[DFT (r2SCAN)] VNi9Cu2 (P4/mmm): calculated band gap = 0.00 eV
[r2SCAN+rVV10] Ba3B2Se6 (C2/m): calculated least direct gap = 2.22 eV
[DFT (r2SCAN)] YPt4Ga2Al (R-3m): states at Fermi level with spin-orbit coupling = 0.22 per eV per atom
[DFT (r2SCAN)] Sr3CaTi4O12 (C2): field gradient Vzz (Ca) = 0.82 ×10²¹ V/m², field gradient's asymmetry (Ca) = 0.55, quadrupole coupling size (Ca) = 0.813 MHz, highest NQR line (Ca) = 0.169 MHz
[r2SCAN with spin–orbit coupling] BaBiAtO6 (P312): r2SCAN gap with the coupling = 2.16 eV
[r2SCAN+U] CsLiUCl6 (P312): volume = 34.8 Å³/atom
[DFT (r2SCAN)] NaTCM (P-1): energy above hull = 304 meV/atom, cohesive energy = 5.62 eV/atom, density = 1.52 g/cm³
[r2SCAN+rVV10] CH3Cl3Te (P2_1/c): mean Bader basin volume (C) = 11.9 Å³, mean Bader basin volume (H) = 6.3 Å³, mean Bader basin volume (Te) = 21.5 Å³, mean Bader basin volume (Cl) = 31.6 Å³
[r2SCAN+U] Sr2TiMoO6 (C2/m): electron effective mass = 0.71 m_e
[DFT (r2SCAN)] Ca3NpPu2N6 (C2/m): calculated whole band gap of the insulating spin = 2.16 eV
[DFT (r2SCAN)] WNiB (Pnma): mean Bader charge (W) = 0.98 e, mean Bader charge (Ni) = -0.18 e, mean Bader charge (B) = -0.80 e
[r2SCAN+rVV10] Bi2Sb2Te3 (R-3m): reflectance (450 nm) = 75 %, reflectance (550 nm) = 73 %, reflectance (633 nm) = 73 %, reflectance (650 nm) = 73 %
[r2SCAN+rVV10] Ba2SnTe2S2 (P2_1/m): elastic constant (C11) = 48.8 GPa, elastic constant (C12) = 18.8 GPa, elastic constant (C13) = 21.9 GPa, elastic constant (C22) = 55.5 GPa, elastic constant (C23) = 15.7 GPa, elastic constant (C33) = 58.4 GPa
[DFT (r2SCAN)] CeAgAsO (P4/nmm): interband ε2 (3 eV) = 3.0, interband ε2 (5 eV) = 7.7
[DFT (r2SCAN)] HoMoB4 (Pbam): mean Bader basin volume (Ho) = 13.5 Å³, mean Bader basin volume (Mo) = 13.1 Å³, mean Bader basin volume (B) = 9.1 Å³
[DFT (r2SCAN)] MgCuAl4 (Cmcm): formation energy = -0.08 eV/atom
[DFT (r2SCAN)] Ba3GeO5 (P-43m): mean Bader charge (Ba) = 1.56 e, mean Bader charge (Ge) = 2.38 e, mean Bader charge (O) = -1.41 e
[DFT (r2SCAN)] B8O (Cm): elastic constant (C11) = 486 GPa, elastic constant (C12) = 74.2 GPa, elastic constant (C13) = 51.5 GPa, elastic constant (C22) = 519 GPa, elastic constant (C23) = 87.9 GPa, elastic constant (C33) = 515 GPa
[DFT (r2SCAN)] TaNi2Pt (Cmcm): field gradient Vzz (Ta) = -12.3 ×10²¹ V/m², field gradient's asymmetry (Ta) = 0.26, quadrupole coupling size (Ta) = 945 MHz, highest NQR line (Ta) = 201 MHz, field gradient Vzz (Ni) = -3.76 ×10²¹ V/m², field gradient's asymmetry (Ni) = 0.74
[r2SCAN shifted to the HSE06 gap] FrRbAt2O6 (Pm): onset of direct absorption at 1 per μm = 3.07 eV, calculated onset above band gap = 0.07 eV, onset of direct absorption at 10 per μm = 3.69 eV, direct absorption at 589 nm = 0.00 per μm, efficiency of an ideal solar cell 0.5 μm thick by direct absorption = 3.9 %
[DFT (r2SCAN)] LaFeSn3 (I4mm): reflectance (450 nm) = 51 %, reflectance (550 nm) = 55 %, reflectance (633 nm) = 55 %, reflectance (650 nm) = 55 %
[DFT (r2SCAN)] Li4Br3Cl (Pmn2_1): electron density of states mass = 0.44 m_e, effective density of conduction states at 300 K = 7.3e+18 per cm³, distance to the next conduction band = 1.55 eV, hole mass = 3.4 m_e, hole density of states mass = 4.5 m_e, effective density of valence states at 300 K = 2.4e+20 per cm³
[DFT (r2SCAN)] Heusler Pd2HfGa: formation energy = -0.74 eV/atom
[DFT (r2SCAN)] La2MgAlO6 (R-3): states at the Fermi level per eV per atom of its element (La 5d) = 0.051, states at the Fermi level per eV per atom of its element (La 4f) = 0.019, states at the Fermi level per eV per atom of its element (Al 3p) = 0.008, states at the Fermi level per eV per atom of its element (O 2p) = 0.57
[DFT (r2SCAN)] Mg2Co6C (Fm-3m): unscreened plasma energy of free electrons = 3.36 eV, lowest plasmon = 16.09 eV, plasmonic quality −ε1/ε2 at 633 nm = 0.13, sunlight absorbed by an opaque piece = 40 %, daylight through a 10 nm film = 23 %, mean interband ε2 from 800 to 2500 nm = 44
[DFT (r2SCAN)] V2Pd9Zn (P4/mmm): resistivity times mean free path along worst axis = 32.4 ×10⁻¹⁶ Ω m²
[DFT (r2SCAN)] Ba3Pt3Zn2 (Cmcm): states at Fermi level with spin-orbit coupling = 0.49 per eV per atom
[r2SCAN+rVV10] C6N3S2F8 (P-1): hole mass (along b) = 2.3 m_e, hole mass (at 2° from a) = 5.5 m_e
[DFT (r2SCAN)] SrCoNi2 (R-3m): permittivity at 633 nm (ε1) = -2.2, permittivity at 633 nm (ε2) = 13
[r2SCAN+rVV10 shifted to the HSE06 gap] C28H34Cl4Cu2N4O2 (P1): refractive index at 589 nm (at 25° from b) = 1.59, refractive index at 589 nm (at 37° from a) = 1.88, refractive index at 589 nm (at 17° from c) = 2.10
[DFT (r2SCAN)] PdRuTe4 (P2_1/c): interband ε2 (3 eV) = 17, interband ε2 (5 eV) = 7.6
[DFT (r2SCAN)] Sc5Se4S (I4/m) (remark: metallic, and in good metals electrons carry most of the heat): bulk over shear modulus = 1.78, longitudinal sound speed = 5.62 km/s, transverse sound speed = 3.18 km/s, mean sound speed = 3.54 km/s, Debye temperature = 389 K, minimum lattice thermal conductivity = 0.91 W/(m K)